Relaxed structures from a DFT study of Ga on P's site at the In core of the 30° Shockley partial in InP (F-43m)

They can include metastable forms and reference structures, such as a clean host or a free molecule. Learned potentials proposed many of the starting structures, and made any amorphous part.

The defect in the dipole's cell (GaIn288P287, charge -2), relaxed in r2SCAN:
576
Lattice="22.3452 -20.4671 0.9988 21.172 20.4671 -0.9253 0 0 16.707" pbc="T T T"
P 13.005 9.783 -0.405
In 15.431 10.635 -0.286
In 29.907 10.644 -0.333
P 15.456 13.197 -0.279
P 17.899 6.383 -0.225
P 25.145 6.372 -0.18
In 20.316 7.226 -0.185
In 27.548 7.224 -0.23
P 20.284 9.782 -0.211
P 27.513 9.778 -0.248
In 22.697 10.628 -0.201
P 22.696 13.184 -0.173
In 25.101 14.033 -0.202
In 17.874 14.061 -0.199
P 22.815 2.966 -0.092
In 17.974 3.831 -0.146
In 25.218 3.817 -0.104
P 17.937 16.623 -0.133
P 25.127 16.588 -0.126
In 20.364 17.478 -0.088
In 15.862 0.44 0.039
In 22.946 0.413 0.042
P 13.523 -0.481 0.139
In 13.548 -3.033 0.29
In 27.981 -2.995 0.255
P 30.523 -7.233 0.393
P 32.969 -3.747 0.385
In 11.175 -6.562 0.482
In 32.945 -6.33 0.482
P 11.225 -4.048 0.491
P 8.737 -7.283 0.62
In 6.344 -3.009 0.734
In 35.419 -2.905 0.786
P 6.391 -0.447 0.87
P 42.895 -0.427 1.049
In 4.058 0.467 0.98
In 40.476 0.425 1.061
P 35.586 -0.36 1.192
P 4.406 3.001 1.232
In 6.86 3.83 1.298
P 6.922 6.388 1.414
In 35.913 3.917 1.517
P 9.973 -0.639 1.641
P 35.962 6.463 1.56
In 9.361 7.205 1.614
P 11.893 2.92 1.715
P 33.513 3.136 1.729
P 31.126 9.853 1.75
In 11.795 10.671 1.662
In 14.304 3.821 1.846
P 14.246 6.378 1.763
In 16.669 7.227 1.849
In 31.135 7.314 1.751
P 16.653 9.785 1.812
In 26.312 10.626 1.85
In 28.819 3.835 1.944
P 21.53 6.375 1.912
P 28.76 6.394 1.858
In 23.941 7.221 1.911
P 23.905 9.777 1.886
In 19.069 10.64 1.87
P 19.082 13.201 1.892
P 26.303 13.181 1.873
In 21.497 14.05 1.919
P 19.194 2.972 1.964
P 26.425 2.969 1.994
In 21.605 3.82 1.989
P 21.554 16.609 1.996
In 23.967 17.471 1.983
P 31.244 -0.451 2.051
P 24.162 -0.445 2.141
In 12.246 0.411 2.142
In 19.36 0.424 2.147
In 26.554 0.415 2.136
In 21.924 -16.623 2.225
P 16.958 -0.427 2.188
P 19.515 -17.486 2.265
P 22 -14.063 2.321
In 24.417 -13.214 2.331
In 21.992 -6.393 2.339
P 21.925 -3.839 2.268
In 17.104 -2.979 2.298
In 24.338 -2.997 2.283
In 33.504 0.651 2.332
In 17.199 -13.184 2.388
P 24.441 -10.654 2.366
P 17.199 -10.631 2.42
In 19.608 -9.79 2.369
In 26.863 -9.812 2.413
P 26.851 -7.252 2.385
P 19.58 -7.235 2.354
In 14.753 -6.4 2.444
P 14.71 -3.846 2.404
P 29.225 -3.844 2.369
In 31.645 -2.959 2.408
In 29.275 -6.403 2.462
In 9.96 -3.102 2.477
P 31.726 -10.686 2.558
In 12.374 -9.809 2.567
P 12.356 -7.261 2.607
P 34.16 -7.219 2.597
In 7.532 -6.44 2.719
In 36.595 -6.391 2.797
P 7.557 -3.89 2.773
In 7.822 0.428 2.8
P 36.649 -3.829 2.865
In 39.096 -3.002 2.977
P 2.95 -0.435 3.076
In 0.553 0.435 3.108
P 39.359 -0.451 3.177
In 36.97 0.384 3.25
P 8.135 2.927 3.369
P 37.093 2.966 3.55
In 10.594 3.722 3.744
P 10.585 6.308 3.723
In 34.771 7.284 3.668
P 32.348 6.512 3.825
In 13.001 7.211 3.832
P 13.005 9.786 3.769
In 32.386 3.982 3.86
P 17.891 6.37 3.949
P 27.524 9.791 3.933
In 15.43 10.637 3.888
In 29.924 10.658 3.857
P 15.453 13.2 3.898
P 15.531 2.968 3.973
P 30.043 2.967 4.01
In 17.956 3.814 4.033
P 25.156 6.378 4.002
In 20.307 7.225 3.99
In 27.559 7.236 3.952
P 20.284 9.784 3.961
In 22.696 10.636 3.973
P 22.709 13.196 3.998
In 17.876 14.046 3.987
In 25.118 14.053 3.972
P 25.182 16.614 4.044
P 22.827 2.97 4.089
In 25.229 3.821 4.08
P 17.94 16.605 4.072
In 20.36 17.465 4.098
P 27.744 -0.453 4.246
P 20.595 -0.436 4.227
In 15.662 0.423 4.236
In 22.99 0.419 4.231
In 30.135 0.389 4.196
P 23.122 -17.475 4.309
In 25.544 -16.615 4.322
In 18.312 -16.625 4.365
P 25.625 -14.057 4.423
In 20.795 -13.207 4.416
P 23.207 -7.243 4.434
In 18.377 -6.391 4.446
P 18.319 -3.838 4.38
P 25.565 -3.847 4.387
In 20.721 -2.988 4.352
In 27.986 -3 4.437
P 13.225 -0.437 4.363
P 18.387 -14.061 4.459
In 28.053 -13.212 4.493
P 20.811 -10.647 4.454
P 28.089 -10.648 4.512
In 16.002 -9.794 4.521
In 23.226 -9.801 4.451
P 15.975 -7.244 4.515
In 25.627 -6.404 4.463
P 32.986 -3.731 4.548
In 13.476 -2.985 4.47
P 13.599 -10.643 4.623
In 30.519 -9.799 4.627
P 30.531 -7.224 4.568
In 11.11 -6.354 4.669
In 32.953 -6.316 4.658
P 11.057 -3.766 4.686
P 8.73 -7.257 4.804
In 6.427 -3 4.9
In 35.463 -2.977 4.975
P 6.731 -0.442 4.989
In 4.287 0.428 5.109
In 33.613 0.644 5.138
P 42.882 -0.441 5.255
In 40.495 0.432 5.31
P 35.87 -0.476 5.392
P 4.441 2.982 5.392
In 6.881 3.814 5.451
P 6.932 6.377 5.575
In 35.966 3.903 5.665
P 35.98 6.452 5.735
In 9.365 7.204 5.781
In 11.794 10.672 5.836
P 11.843 2.881 5.919
P 33.588 3.087 5.907
P 14.232 6.354 5.941
In 31.156 7.269 5.947
P 31.133 9.819 5.931
In 14.273 3.789 6.035
P 28.767 6.382 6.033
In 16.658 7.209 6.022
P 16.651 9.768 5.979
In 19.068 10.628 6.047
In 26.304 10.625 6.024
P 19.195 2.974 6.136
In 28.843 3.821 6.088
P 21.526 6.378 6.086
In 23.935 7.224 6.082
P 23.898 9.78 6.061
P 19.09 13.187 6.069
P 26.292 13.178 6.056
In 21.503 14.045 6.092
In 23.977 17.476 6.144
P 26.443 2.966 6.172
In 21.603 3.823 6.161
P 21.567 16.603 6.169
P 16.97 -0.436 6.285
P 24.194 -0.438 6.339
P 31.512 -0.379 6.257
In 19.364 0.425 6.282
In 26.599 0.413 6.345
P 19.51 -17.476 6.443
In 21.92 -16.614 6.403
P 21.999 -14.055 6.498
In 24.415 -13.199 6.508
P 24.446 -10.641 6.541
In 19.613 -9.789 6.549
P 19.583 -7.233 6.538
In 21.995 -6.391 6.519
P 14.708 -3.856 6.532
P 21.93 -3.835 6.453
P 29.268 -3.816 6.54
In 17.1 -2.987 6.455
In 24.343 -2.992 6.461
In 17.211 -13.184 6.563
P 17.204 -10.631 6.604
In 26.87 -9.798 6.592
P 26.867 -7.235 6.561
In 14.755 -6.409 6.601
In 29.294 -6.38 6.638
In 31.698 -2.916 6.59
In 12.094 0.394 6.556
P 31.727 -10.687 6.732
In 12.37 -9.817 6.703
P 12.355 -7.271 6.696
P 34.158 -7.219 6.775
In 7.521 -6.446 6.908
In 9.922 -3.093 6.91
In 36.598 -6.413 6.99
P 7.522 -3.902 6.994
P 36.656 -3.857 7.074
In 39.088 -2.989 7.17
P 3.015 -0.43 7.167
In 0.625 0.438 7.235
In 7.676 0.445 7.223
P 39.33 -0.434 7.405
In 36.942 0.473 7.49
P 8.085 2.963 7.569
P 9.928 -0.627 7.738
P 37.113 3.022 7.746
In 34.765 7.291 7.834
In 10.56 3.737 7.934
P 10.572 6.316 7.901
P 13.004 9.777 7.94
In 32.426 3.83 8.047
P 32.38 6.403 8.005
In 12.994 7.206 8.006
In 29.907 10.641 8.02
P 15.559 2.972 8.146
P 17.895 6.385 8.127
In 27.548 7.221 8.118
P 20.279 9.784 8.143
P 27.511 9.776 8.104
In 15.435 10.609 8.061
P 15.47 13.164 8.069
P 30.039 2.984 8.193
In 17.969 3.834 8.205
In 25.222 3.82 8.243
P 25.143 6.374 8.173
In 20.31 7.229 8.167
In 22.691 10.632 8.152
P 22.691 13.188 8.182
In 17.883 14.041 8.16
In 25.096 14.038 8.152
P 17.955 16.6 8.246
P 25.123 16.592 8.23
P 22.818 2.968 8.26
In 20.379 17.467 8.275
P 20.547 -0.431 8.403
P 27.888 -0.427 8.417
In 15.856 0.439 8.391
In 22.953 0.414 8.397
In 30.318 0.445 8.362
P 23.14 -17.472 8.473
In 25.561 -16.615 8.481
In 20.704 -2.983 8.526
P 13.518 -0.481 8.491
In 18.343 -16.611 8.558
P 18.398 -14.05 8.64
P 25.633 -14.057 8.587
In 20.806 -13.199 8.597
P 20.821 -10.641 8.632
In 23.234 -9.794 8.629
P 23.218 -7.236 8.609
In 18.363 -6.386 8.623
In 25.637 -6.392 8.636
P 18.297 -3.83 8.557
P 25.585 -3.833 8.558
In 13.544 -3.033 8.644
In 28.006 -2.983 8.599
In 28.062 -13.223 8.659
P 28.092 -10.656 8.685
In 15.985 -9.79 8.696
P 15.954 -7.235 8.693
P 30.531 -7.228 8.745
P 32.984 -3.736 8.739
P 13.573 -10.622 8.795
In 30.519 -9.804 8.803
In 11.172 -6.56 8.836
In 32.952 -6.321 8.841
P 11.219 -4.047 8.844
P 8.734 -7.285 8.974
In 6.341 -3.003 9.088
In 35.455 -2.956 9.163
P 6.391 -0.442 9.224
In 4.055 0.466 9.335
P 42.999 -0.444 9.411
P 35.757 -0.426 9.532
In 40.615 0.431 9.45
P 4.401 3.001 9.583
In 6.856 3.825 9.651
P 6.918 6.382 9.766
In 35.965 3.917 9.87
P 35.975 6.463 9.903
P 9.968 -0.637 9.99
In 9.358 7.194 9.966
In 11.79 10.652 10.011
P 11.89 2.919 10.068
P 14.243 6.377 10.116
In 31.152 7.281 10.069
P 31.132 9.827 10.089
P 33.6 3.034 10.167
In 14.301 3.82 10.2
P 28.765 6.39 10.201
In 16.666 7.224 10.206
P 16.65 9.78 10.171
P 23.9 9.781 10.238
In 19.066 10.635 10.23
In 26.307 10.628 10.198
P 26.3 13.183 10.225
P 19.188 2.974 10.314
P 26.432 2.967 10.335
In 21.598 3.823 10.335
In 28.824 3.833 10.271
P 21.524 6.378 10.263
In 23.933 7.225 10.258
P 19.082 13.194 10.258
In 21.495 14.047 10.28
In 23.967 17.469 10.344
P 21.555 16.605 10.366
P 16.951 -0.428 10.539
P 24.197 -0.439 10.481
P 31.476 -0.422 10.527
In 12.24 0.409 10.495
In 19.351 0.426 10.493
In 26.6 0.413 10.457
P 19.546 -17.475 10.623
In 21.949 -16.615 10.579
P 21.933 -3.833 10.618
In 17.101 -2.98 10.65
In 24.348 -2.992 10.63
P 22.012 -14.055 10.675
In 17.212 -13.18 10.739
In 24.427 -13.208 10.683
P 24.445 -10.648 10.718
In 19.613 -9.785 10.721
P 19.585 -7.231 10.706
P 26.855 -7.245 10.736
In 21.998 -6.388 10.69
P 29.237 -3.835 10.715
P 17.204 -10.627 10.771
In 26.867 -9.807 10.764
In 14.751 -6.402 10.795
In 29.28 -6.399 10.812
P 14.708 -3.848 10.756
In 9.958 -3.097 10.831
In 31.666 -2.98 10.788
P 31.72 -10.699 10.911
In 12.372 -9.811 10.915
P 34.153 -7.246 10.949
In 33.825 0.562 10.91
P 12.354 -7.264 10.958
In 7.528 -6.435 11.068
In 36.599 -6.446 11.145
P 7.555 -3.886 11.126
P 36.647 -3.911 11.227
In 7.824 0.425 11.16
In 39.071 -3.023 11.338
P 2.967 -0.439 11.445
P 39.472 -0.479 11.519
In 0.575 0.433 11.497
In 37.146 0.454 11.576
P 8.131 2.927 11.724
P 37.169 3.032 11.9
In 34.775 7.284 12.009
In 10.59 3.718 12.098
P 10.582 6.303 12.078
P 13.003 9.778 12.124
In 32.359 3.986 12.178
P 32.349 6.513 12.165
In 12.999 7.206 12.187
In 29.923 10.659 12.187
P 15.529 2.968 12.326
P 17.889 6.372 12.307
P 25.151 6.38 12.345
In 20.305 7.224 12.346
In 27.553 7.24 12.287
P 20.283 9.782 12.319
P 27.522 9.794 12.277
In 15.427 10.631 12.252
In 22.695 10.634 12.329
P 15.447 13.19 12.266
In 17.866 14.048 12.347
In 25.118 14.051 12.328
P 22.819 2.97 12.431
P 30.02 2.988 12.362
In 17.954 3.815 12.387
In 25.218 3.824 12.412
P 22.709 13.193 12.357
P 17.924 16.607 12.439
P 25.184 16.611 12.404
In 30.134 0.423 12.525
In 20.345 17.465 12.46
P 27.758 -0.451 12.585
P 20.588 -0.437 12.567
In 15.66 0.423 12.589
In 22.981 0.419 12.555
P 23.126 -17.476 12.672
In 18.373 -16.576 12.726
In 25.547 -16.62 12.681
P 18.319 -3.838 12.731
P 25.568 -3.842 12.738
In 20.721 -2.988 12.701
P 13.222 -0.437 12.718
P 25.621 -14.063 12.778
P 18.413 -14.022 12.816
In 20.819 -13.185 12.772
In 28.046 -13.226 12.847
P 20.821 -10.63 12.808
In 23.235 -9.791 12.804
P 23.211 -7.235 12.786
In 18.378 -6.391 12.798
In 25.631 -6.399 12.816
In 13.476 -2.984 12.823
In 27.991 -3.002 12.784
P 28.072 -10.666 12.866
In 16.001 -9.792 12.871
P 30.489 -7.269 12.923
P 15.975 -7.242 12.866
P 32.905 -3.848 12.908
P 13.598 -10.643 12.971
In 30.499 -9.833 12.981
In 11.11 -6.353 13.02
In 32.909 -6.401 13.015
P 11.057 -3.765 13.039
P 8.73 -7.257 13.147
In 6.428 -3.001 13.257
In 35.336 -2.996 13.25
Ga 35.608 -0.458 13.409
P 6.732 -0.443 13.351
In 4.288 0.424 13.48
P 42.868 -0.441 13.63
In 40.473 0.427 13.701
P 4.441 2.979 13.753
In 6.881 3.811 13.808
P 6.93 6.373 13.931
In 35.978 3.92 14.014
In 33.493 0.733 14.13
P 35.974 6.469 14.084
In 9.364 7.197 14.137
In 11.792 10.66 14.194
P 11.843 2.881 14.275
P 33.533 3.235 14.295
P 14.232 6.355 14.299
In 31.135 7.306 14.268
P 16.649 9.773 14.346
P 31.126 9.847 14.269
In 14.274 3.79 14.391
In 28.8 3.846 14.434
P 21.529 6.375 14.439
P 28.753 6.401 14.376
In 16.657 7.212 14.382
In 23.938 7.221 14.434
P 23.902 9.776 14.414
In 19.067 10.63 14.405
In 26.308 10.622 14.375
P 19.087 13.189 14.427
P 26.296 13.175 14.408
In 21.501 14.045 14.449
P 19.196 2.973 14.488
P 26.413 2.97 14.511
In 21.605 3.82 14.512
P 21.564 16.603 14.525
In 23.975 17.475 14.5
P 16.972 -0.436 14.637
In 19.366 0.424 14.63
P 24.151 -0.447 14.669
P 31.325 -0.414 14.667
In 26.539 0.417 14.651
P 19.518 -17.476 14.811
In 21.926 -16.615 14.769
P 21.925 -3.838 14.804
In 17.101 -2.986 14.807
In 24.337 -2.998 14.812
P 22.002 -14.055 14.856
In 17.21 -13.172 14.917
In 24.416 -13.202 14.865
P 24.441 -10.644 14.897
In 19.613 -9.785 14.903
In 26.864 -9.805 14.948
P 19.581 -7.231 14.891
P 26.854 -7.243 14.917
In 21.993 -6.392 14.872
P 14.709 -3.855 14.883
P 29.24 -3.828 14.902
In 31.676 -2.962 14.948
In 12.098 0.396 14.914
P 17.203 -10.621 14.957
P 12.357 -7.269 15.047
In 14.757 -6.407 14.953
In 29.279 -6.393 14.995
P 31.723 -10.696 15.087
In 12.372 -9.815 15.053
P 34.152 -7.237 15.131
In 7.525 -6.451 15.258
In 36.581 -6.381 15.342
P 7.527 -3.906 15.347
In 9.925 -3.095 15.267
P 36.597 -3.825 15.394
In 39.026 -2.968 15.508
P 2.998 -0.43 15.533
In 0.602 0.433 15.61
In 7.68 0.445 15.581
P 39.128 -0.397 15.715
In 36.674 0.553 15.727
P 8.089 2.963 15.925
P 9.93 -0.629 16.101
P 37.088 3.059 16.116
In 34.763 7.3 16.193
In 10.562 3.74 16.291
P 10.574 6.319 16.258
In 32.322 3.983 16.398
P 32.339 6.518 16.354
In 12.996 7.211 16.364
P 15.563 2.972 16.5
P 29.981 3.012 16.533
In 30.084 0.462 16.694
P 23.139 -17.477 16.838
In 25.559 -16.617 16.84
P 20.542 -0.434 16.755
P 27.721 -0.448 16.753
In 18.327 -16.602 16.908
P 25.631 -14.059 16.945
P 18.296 -3.83 16.911
P 25.563 -3.846 16.916
In 20.703 -2.985 16.88
P 18.39 -14.043 16.993
In 20.799 -13.2 16.951
In 28.06 -13.226 17.015
P 28.088 -10.66 17.041
P 20.816 -10.642 16.986
In 23.229 -9.799 16.984
P 15.955 -7.23 17.048
P 23.208 -7.243 16.965
In 18.363 -6.385 16.977
In 25.626 -6.402 16.994
In 15.985 -9.784 17.052
P 13.573 -10.613 17.151
In 30.516 -9.807 17.155
